Calculated properties

crystal	symmetry	system	theory	remark	result
Co(CH2CHCH2)(CO)3* + H* → Co(CO)3* + CH3CHCH2* on Si-terminated CoSi2(111)	-	-	RPBE//rev-vdW-DF2	an adsorbed state has a lower form, perhaps behind a barrier; the path may rise further; a lower path, on which other bonds change too, may exist; only an estimate, as no saddle converged	transition-state energy relative to the separately adsorbed reactants 1.18 eV
an intermediate of the gas-phase ligand exchange Hf(N(CH3)2)4 + BH3 → HfH(N(CH3)2)3 + BH2N(CH3)2	-	singlet, with both the old and the new bonds	ωB97X-D3(BJ)	-	ΔS(298 K, 1 bar) relative to separated reactants -184.9 J/(mol K); length of the additional Hf-B bond between the two reactants 2.44 Å; Hf–B Mayer BO (additional inter-reactant bond) 0.34; length of the additional Hf-H bond between the two reactants 2.27 Å; Hf–H Mayer BO (additional inter-reactant bond) 0.17; net charge of the first reactant fragment from Hirshfeld population analysis 0.22 e
AlN	-	Pd_{Al}, neutral defect with 3 unpaired electrons, concentration 1 × 10²⁰ cm⁻³	HSE06 (partly with r2SCAN force constants) + T-matrix and Boltzmann transport	the same calculation in r2SCAN missed its lab check; leaves out scattering by the defect's spin or reorientation	average inverse phonon lifetime due to defects at 2 THz 3.2 ns⁻¹; average inverse phonon lifetime due to defects at 3 THz 150 ns⁻¹; average inverse phonon lifetime due to defects at 4 THz 240 ns⁻¹; average inverse phonon lifetime due to defects at 6 THz 58 ns⁻¹; average inverse phonon lifetime due to defects at 8 THz 80 ns⁻¹; average inverse phonon lifetime due to defects at 12 THz 100 ns⁻¹
OH-terminated m-HfO2(-111) (terminal OH: 2.3 nm⁻², bridging OH: 2.3 nm⁻²)	-	Cl atom (in ClMoO2; bonded to Mo) of the adsorbed product of the step O-H* + MoO2Cl2 → O-MoO2Cl* + HCl, θ = 0.76 nm⁻²	PBEsol ΔSCF on r2SCAN+rVV10 geometries	its lab check passed, but had no case like this; the product may have lower forms	EB(Cl 2p3/2) (adsorbate-free surface E_vac = 0, calibrated to one experimental line) 204.39 eV
Ru(CH3)Cl3 adsorbed on Ru(0001)	-	-	rev-vdW-DF2	-	adsorbate net charge from Bader charge analysis -1.02 e; Δφ on adsorption at 1.02 nm² per adsorbate -0.43 eV; highest harmonic wavenumber of the adsorbate 2998 cm⁻¹
the reaction CH3C(CH2)NC(CH3)NCCH3* → CH3CNC(CH3)NC(CH2)CH2* + H* on Ni-terminated δ-Ni2Si(100) (axes b < a < c)	-	-	harmonic transition-state theory on optB88-vdW//rev-vdW-DF2	the same calculation in rev-vdW-DF2 missed its lab check on barriers	log₁₀ of the forward rate constant kf (s⁻¹) at 200 °C 4.7; log₁₀ of the forward rate constant kf (s⁻¹) at 300 °C 6.1; log₁₀ of the forward rate constant kf (s⁻¹) at 400 °C 7.2; log10 of the reverse rate coefficient in s⁻¹ per surface site at 300 °C, for unit coverages of the reacting species 8.4
a-SiO2 with an OH site density of 4.1 sites/nm²	-	reaction OH* + aniline → NHPh* + H2O, lateral cell area: 1.45 nm²	ωB97M-V//r2SCAN+rVV10	not checked against measurements; one patch of a glass that a learned potential made; the gaseous product is hardly bound there; the slab has a lower form	ΔEr for forming the adsorbed products from the non-interacting reactants 0.38 eV
Sn single atom on free-standing graphene with a V_C defect whose 3 nearest-neighbour atoms are substituted by N	-	at its adsorption site	r2SCAN+rVV10	this method missed its lab check	normal distance to the central plane of the 2D layer 1.62 Å
amorphous InGaZnO_x (In/Ga/Zn molar ratio 3/1/2)	-	O atom (neighbours Zn at 1.94 Å (which has 3 O), Zn at 1.97 Å (4 O), Zn at 1.99 Å (4 O), Zn at 2.00 Å (4 O); 3.18 Å from the defect) at an O vacancy (charge 0; the missing O was bonded to 1 In, 1 Ga and 2 Zn; nearest metals Ga at 1.8 Å, Zn at 1.9 Å, Zn at 2.4 Å, In at 2.5 Å and In at 3.4 Å)	DFT (r2SCAN)	not checked against measurements; a learned potential made the glass; with the core hole its sign may differ	O 1s binding energy shift in the initial-state approximation, relative to the O mean in the pristine film 0.27 eV; initial-state ΔBE(O 1s) vs. the same atom without the defect 0.28 eV
indium zinc oxide (amorphous, 1 In per 1 Zn)	-	Zn atom (neighbours O at 1.89, 2.00, 2.05 and 2.06 Å; nearest metal In at 2.77 Å; 2.06 Å from the defect) at an O vacancy (charge +1; the missing O was bonded to 2 In and 1 Zn; nearest metals In at 2.0 Å, Zn at 2.1 Å, In at 2.3 Å, In at 3.1 Å and Zn at 3.8 Å)	DFT (r2SCAN)	not checked against measurements; a learned potential made the glass; it may ionize in a larger cell; the isotropic part lacks core polarization; this form is never the stable one in HSE06	isotropic ⁶⁷Zn hyperfine coupling constant 0.7 MHz; principal ⁶⁷Zn HFCC (smallest in magnitude) 0.9 MHz; intermediate-magnitude principal value of the ⁶⁷Zn hyperfine tensor -1.6 MHz; ⁶⁷Zn hyperfine tensor eigenvalue of greatest magnitude 2.9 MHz
α-Al2O3	R-3c	interstitial Ni, charge +2, 2 unpaired electrons, no free-carrier scattering, averaged over directions	r2SCAN + T-matrix and Boltzmann transport	this method missed its lab check on dopants that give free carriers; the defect's scattering is probably a little low; leaves out scattering by the defect's spin or reorientation	defect concentration for a 10% reduction in lattice thermal conductivity at 300 K 3.2e+19 per cm³; defect concentration for a 50% reduction in lattice thermal conductivity at 300 K 5.5e+20 per cm³
the Σ17 (530)[001] symmetric tilt grain boundary in fcc Ir	-	-	RPBE	the same calculation in r2SCAN missed its lab check	GBE (grain boundary energy) 1.766 J/m²
La3Ni3Zn	No. 63	structure optimized with r2SCAN, axes chosen so that c > b > a	r2SCAN+SOC	-	a-axis ρ₀λ figure of merit in the constant-mean-free-path approximation 15.4 ×10⁻¹⁶ Ω m²; ρλ along the b axis at constant λ 28.9 ×10⁻¹⁶ Ω m²; ρ₀λ product along c (constant mean free path approximation) 22.8 ×10⁻¹⁶ Ω m²; ρλ product (constant mean free path, from the direction-averaged conductivity) 20.9 ×10⁻¹⁶ Ω m²
gas-phase reaction Fe(CO)4(PEt3) → Fe(CO)3(PEt3) + CO	-	-	a collision-limit estimate on ωB97M-V//PBE0-D3(BJ)	not checked against measurements; the functionals disagree widely; a ground state's spin is unsure	log10 of an upper bound on the high-pressure rate constant in s⁻¹ at 200 °C 3.3; log10 of an upper bound on the high-pressure rate constant in s⁻¹ at 300 °C 6.2; log10 of an upper bound on the high-pressure rate constant in s⁻¹ at 400 °C 8.2
H interstitial near the amorphous HfO2/amorphous Al2O3 interface	-	0.8 Å from interface 2 in a-Al2O3, bonded to 1 O for q = +1 and to 2 Hf for q = -1	HISS	one site in one model; a metastable level in HSE06; the H stays a proton, with its electrons on the stack's own atoms; a charge may be bound only by the small cell; its depth differs with its charge; the same calculation in HSE06 missed its lab check	+1/0 trap level above the valence band edge of amorphous HfO2 5.58 eV
(100) crystal plane of beta-phase ZrF4, as a surface	-	reaction Zr* + pyridine(g) → Zr(py)* (py = pyridine) at a top Zr atom (originally bonded to 6 F), lateral cell area of 1.54 nm²	r2SCAN+rVV10	not checked against measurements	ΔE_uptake of the ligand -1.79 eV
Ta adatom on C40 TaSi2(11-20) (Si/Ta-terminated)	-	unreconstructed surface, lowest-energy termination	PBEsol + transition-state theory with r2SCAN vibrations	the same calculation in r2SCAN missed its lab check on pure metals' adatoms; a lower path may exist; this ideal face wouldn't be stable in equilibrium	log10 D_defect (cm²/s) at 300 °C, ⊥ [001] -27.1; log10 [δ_sD_s (cm³/s)] across [001], 100 °C, stoichiometric compound -62.7; log10 [δ_sD_s (cm³/s)] across [001], 300 °C, stoichiometric compound -43.9; log10 [δ_sD_s (cm³/s)] across [001], 400 °C, stoichiometric compound -38.7
low-density amorphous InGaZnO4 (4.75 g/cm³)	-	Ga atom (bonded to 4 O; 3.24 Å from the defect) at an O vacancy (charge +2; the missing O was bonded to 1 In and 2 Zn; nearest metals In at 2.3 Å, Zn at 2.5 Å, Zn at 2.8 Å, Ga at 3.2 Å and Ga at 3.4 Å)	HSE06 on r2SCAN geometries	such values missed their lab check; a learned potential made the glass	C_Q(⁷¹Ga) 23.6 MHz
pseudomorphic Zn/Fe(100)	-	3 ML thick	r2SCAN+rVV10	-	WF 4.35 eV; shortest interfacial bond length to substrate Fe 2.55 Å; Bader atomic charge averaged over the first layer -0.09 e; absolute value of the Hirshfeld-projected spin moment per atom, top layer 0.03 μB
clean Al(111)	-	intact adsorbed SiMe3(NMe2), θ = 0.91 nm⁻²	r2SCAN on r2SCAN+rVV10 geometries	-	surface work function in the presence of the adsorbate 2.86 eV
bare Mo(110)	-	reaction Al(iBu)3 → Al(iBu)2* + iBu* (Al(iBu)3 = triisobutylaluminium), 1.54 nm² cell	RPBE//r2SCAN+rVV10	r2SCAN+rVV10 missed its lab check on barriers	energy barrier with respect to the adsorbed state 0.05 eV; transition-state energy relative to the separated reactants -0.01 eV
Be-doped m-Hf0.5Zr0.5O2 (P21/c), 3.12 cat% Be, with 1.56% compensating O vacancies	-	epitaxially strained to the (111) plane of the polar phase at +2% biaxial strain, in its own lowest-energy orientation, single Zr16Hf15BeO63 SQS	HSE06 on r2SCAN+rVV10 geometries	not checked against measurements	theoretical band gap Eg (counting any defect levels) 5.2 eV
fragmentation of vapor-phase BCl2(NSi2H6) on electron capture into a structurally rearranged BCl(NSi2H6)⁻ ion and a neutral chlorine atom	-	-	CCSD(T)//ωB97X-D3(BJ)	not checked against measurements	Eth (thermochemical, 0 K) 2.45 eV
the gas-phase dissociation ZnBrI⁻ → ZnI⁻ + Br	-	-	ωB97M-V//ωB97X-D3(BJ)	not checked against measurements	dissociation energy at 0 K 2.68 eV